Calculated properties

| Crystal | Space group | System | Functional | Electron effective mass [m_e] |
|---|---|---|---|---|
| Sn2SSe3 | P3m1 | (0001) plane strained biaxially by -2.25% | mBJ | 0.36 |
| Cu2InAlO4 | P-3m1 | - | PBE+U+D3(BJ) | 0.38 |
| GeSiO4 | Cc | +0.8% biaxial strain in the (001) plane | PBE | 0.57 |
| CaMg2Bi2 | P-3m1 | +3% axial strain in the [0001] direction | r2SCAN+D3(BJ) | 0.07 |